{"compound": "SrAl2Te4", "space_group": "P4/nbm", "method": "mBJ", "orientationally averaged effective hole mass (harmonic average) [m_0]": 0.636}
{"compound": "Li2PbSnCl6", "space_group": "#146", "method": "r2SCAN", "orientationally averaged effective hole mass (harmonic average) [m_0]": 3.969}
{"compound": "ordered Ba0.25Sr0.75Cl2", "space_group": "#221", "method": "PBEsol", "orientationally averaged effective hole mass (harmonic average) [m_0]": 1.041, "polycrystalline shear modulus in the Voigt-Reuss-Hill approximation [GPa]": 14.10, "Hill-averaged Young's modulus [GPa]": 37.53, "highest Γ-point phonon frequency of the simulation cell [cm-1]": 207.8, "energy of mixing ΔE_mix (reference states: SrCl2 and BaCl2, both in space group Fm-3m) [meV/atom]": 5.461, "isotropic Poisson ratio (VRH)": 0.331}
{"compound": "BeHgZnSe3", "space_group": "#44", "method": "PBEsol", "orientationally averaged effective hole mass (harmonic average) [m_0]": 0.181, "polycrystalline shear modulus in the Voigt-Reuss-Hill approximation [GPa]": 26.55, "Hill-averaged Young's modulus [GPa]": 69.97, "isotropic Poisson ratio (VRH)": 0.318, "longitudinal wave velocity of the polycrystalline aggregate [km/s]": 3.956}
{"compound": "Cs2GeCl4Br2", "space_group": "#139", "method": "LDA", "remark": "doubtful", "orientationally averaged effective hole mass (harmonic average) [m_0]": 1.104}
{"compound": "Ca8N2P2TeSe", "space_group": "#38", "method": "r2SCAN", "orientationally averaged effective hole mass (harmonic average) [m_0]": 0.378, "highest Γ-point phonon frequency of the simulation cell [cm-1]": 516.8}
{"compound": "RbK2NaCl4", "space_group": "#10", "method": "r2SCAN", "orientationally averaged effective hole mass (harmonic average) [m_0]": 1.662}
{"compound": "KAg3Se2", "space_group": "#164", "method": "PBEsol", "orientationally averaged effective hole mass (harmonic average) [m_0]": 0.497, "polycrystalline shear modulus in the Voigt-Reuss-Hill approximation [GPa]": 8.66, "Hill-averaged Young's modulus [GPa]": 21.76, "elastic stiffness constant C11 [GPa]": 39.11, "elastic stiffness constant C12 [GPa]": 16.48}
{"compound": "ScGaAl2N4", "space_group": "Cmmm", "method": "LDA", "orientationally averaged effective hole mass (harmonic average) [m_0]": 0.587}
{"compound": "LaAuOS", "space_group": "Cmme", "method": "vdW-DF2", "orientationally averaged effective hole mass (harmonic average) [m_0]": 0.426, "polycrystalline shear modulus in the Voigt-Reuss-Hill approximation [GPa]": 26.66, "Hill-averaged Young's modulus [GPa]": 70.82, "isotropic Poisson ratio (VRH)": 0.328, "longitudinal wave velocity of the polycrystalline aggregate [km/s]": 3.736}
{"compound": "PbGe2Si3N8", "space_group": "#166", "method": "GLLB-SC", "orientationally averaged effective hole mass (harmonic average) [m_0]": 1.042}
{"compound": "ordered Ge0.9Si0.1", "space_group": "#160", "method": "LDA", "orientationally averaged effective hole mass (harmonic average) [m_0]": 0.068, "polycrystalline shear modulus in the Voigt-Reuss-Hill approximation [GPa]": 56.74, "Hill-averaged Young's modulus [GPa]": 136.1, "elastic stiffness constant C11 [GPa]": 158.2, "elastic stiffness constant C12 [GPa]": 38.22}
{"compound": "In3Al2P2As3", "space_group": "#160", "method": "LDA", "remark": "doubtful: the gap is so narrow that the bands may be inverted", "orientationally averaged effective hole mass (harmonic average) [m_0]": 0.089}
{"compound": "Sc4O4I3Br", "space_group": "#8", "method": "HSE06+D3(BJ)", "orientationally averaged effective hole mass (harmonic average) [m_0]": 0.624, "polycrystalline shear modulus in the Voigt-Reuss-Hill approximation [GPa]": 23.60, "Hill-averaged Young's modulus [GPa]": 59.79, "highest Γ-point phonon frequency of the simulation cell [cm-1]": 599.9, "isotropic Poisson ratio (VRH)": 0.267}
{"compound": "BaSrGeSe4", "space_group": "#6", "method": "LDA", "orientationally averaged effective hole mass (harmonic average) [m_0]": 0.416}
{"compound": "CaPbCdO2ICl", "space_group": "Cm", "method": "PBEsol", "orientationally averaged effective hole mass (harmonic average) [m_0]": 1.148, "polycrystalline shear modulus in the Voigt-Reuss-Hill approximation [GPa]": 16.55, "Hill-averaged Young's modulus [GPa]": 43.07, "highest Γ-point phonon frequency of the simulation cell [cm-1]": 493.2, "energy of mixing ΔE_mix (reference states: CaPbCdO2Cl2 and CaPbCdO2I2, both in space group Cm) [meV/atom]": -1.451, "isotropic Poisson ratio (VRH)": 0.301}